With r²SCAN+rVV10 with HSE06 band edges, we obtain for the triclinic HfZrO4(001) [baddeleyite (001)]/GdNbO4(010) heterojunction (remark: 4f levels left out) a VBO (film relative to the substrate) of 0.427 eV and a CBO (film relative to the substrate) of 0.608 eV.
Calculations on the PbTi3O7(001)/BeS(111)B heterojunction with r²SCAN+rVV10 with HSE06 band edges yield a VBO (film relative to the substrate) of -1.36 eV and a CBO (film relative to the substrate) of -2.15 eV.
With r²SCAN+rVV10 with HSE06 band edges, we obtain for the SrHfO3(010)/YCuS2(100) heterojunction a VBO (film relative to the substrate) of -2.80 eV and a CBO (film relative to the substrate) of 0.290 eV.
Calculations on the CaH2(011)/CuGaS2(101) heterojunction with r²SCAN+rVV10 with HSE06 band edges yield a VBO (film relative to the substrate) of -1.10 eV and a CBO (film relative to the substrate) of 0.843 eV.
With r²SCAN+rVV10 with HSE06 band edges, we obtain for the Te(10-10)/K2HgO2(001) heterojunction, fit 2 a VBO (film relative to the substrate) of 0.359 eV and a CBO (film relative to the substrate) of -2.52 eV.
Calculations on the BaTi2O5(10-1)/BaMgF4(010) heterojunction with r²SCAN+rVV10 with HSE06 band edges yield a VBO (film relative to the substrate) of 3.06 eV and a CBO (film relative to the substrate) of -2.84 eV.
With r²SCAN+rVV10 with HSE06 band edges, we obtain for the ScVO4(100)/LuVO4(100) heterojunction a VBO (film relative to the substrate) of 0.154 eV and a CBO (film relative to the substrate) of -0.128 eV.
Calculations on the ZnO2H2(001)/TiO2(100) (P42/mnm) heterojunction with r²SCAN+rVV10 with HSE06 band edges yield a VBO (film relative to the substrate) of -0.515 eV and a CBO (film relative to the substrate) of 1.03 eV.